Simulation summary

Q: What does HSE06 with spin–orbit coupling give for conduction electrons in BaYGe4N7 (space group P63mc, No. 186)?
A: The absolute Seebeck coefficient S(T = 300 K) at doping level N = 1e+18 cm⁻³ is -326 μV K⁻¹, the absolute Seebeck coefficient S(T = 300 K) at doping level N = 1e+19 cm⁻³ is -146 μV K⁻¹ and the absolute Seebeck coefficient S(T = 300 K) at doping level N = 1e+20 cm⁻³ is -40 μV K⁻¹.

Task: estimate the r²SCAN with spin–orbit coupling result for electrons in LaP5 (space group P21/m) (remark: The undoped crystal's own electrons and holes change the coefficient by 10 μV/K or more up to 10¹⁸ per cm³ at 300 K, up to 10¹⁹ at 600 K and up to 10²⁰ at 900 K, and the second set's often at heavier doping and lower temperature too. Those values hang on the gap, and on giving electrons and holes the same relaxation time. r2SCAN usually makes a gap too narrow. HSE06 gives these bands a gap of 0.61 eV).
Answer: absolute Seebeck coefficient S(T = 300 K) at doping level N = 1e+18 cm⁻³ -535 μV K⁻¹, absolute Seebeck coefficient S(T = 300 K) at doping level N = 1e+19 cm⁻³ -348 μV K⁻¹, absolute Seebeck coefficient S(T = 300 K) at doping level N = 1e+20 cm⁻³ -156 μV K⁻¹ and absolute Seebeck coefficient S(T = 300 K) at doping level N = 1e+21 cm⁻³ -28 μV K⁻¹

Q: What does r²SCAN with spin–orbit coupling give for conduction electrons in Gd2S3-type Y2O3?
A: The absolute Seebeck coefficient S(T = 300 K) at doping level N = 1e+18 cm⁻³ is -444 μV K⁻¹, the absolute Seebeck coefficient S(T = 300 K) at doping level N = 1e+19 cm⁻³ is -251 μV K⁻¹, the absolute Seebeck coefficient S(T = 300 K) at doping level N = 1e+20 cm⁻³ is -93 μV K⁻¹ and the absolute Seebeck coefficient S(T = 300 K) at doping level N = 1e+21 cm⁻³ is -21 μV K⁻¹.

Q: What does HSE06 with spin–orbit coupling give for hole transport in BiAl2S4 (space group P4/nnc, No. 126)?
A: The absolute Seebeck coefficient S(T = 300 K) at doping level N = 1e+18 cm⁻³ is 604 μV K⁻¹, the absolute Seebeck coefficient S(T = 300 K) at doping level N = 1e+19 cm⁻³ is 406 μV K⁻¹, the absolute Seebeck coefficient S(T = 300 K) at doping level N = 1e+20 cm⁻³ is 219 μV K⁻¹ and the absolute Seebeck coefficient S(T = 300 K) at doping level N = 1e+21 cm⁻³ is 77 μV K⁻¹.